{"compound": "tetragonal Rb5AgO2Te", "space_group": "P4/mmm", "method": "evGW@r²SCAN", "calculated min. direct gap [eV]": 3.307}
{"compound": "cubic Lu4NO3", "space_group": "Pm-3m", "system": "cell parameters taken from Sc4NO3", "method": "GAM", "N(E) within ~0.2 eV of EF [states/eV per atom]": 0.265, "Voigt–Reuss–Hill shear modulus [GPa]": 145.7, "Hill Young's modulus EH [GPa]": 378.1, "second-order elastic constant C11 [GPa]": 702.2, "second-order elastic constant C12 [GPa]": 116.9, "second-order elastic constant C44 [GPa]": 87.58}
{"compound": "ZnSnSe3", "space_group": "R-3", "method": "MACE-MPA-0 (machine-learned potential)", "second-order elastic constant C44 [GPa]": 2.92, "ν_VRH": 0.329}
{"compound": "orthorhombic CoAl2SO8", "space_group": "Cmmm", "method": "PBEsol+SOC", "N(E) within ~0.4 eV of EF [states/eV per atom]": 0.245, "maximum local spin moment [Bohr magnetons]": 0.652, "largest magnitude of the atomic orbital moment μL [Bohr magnetons]": 0.004}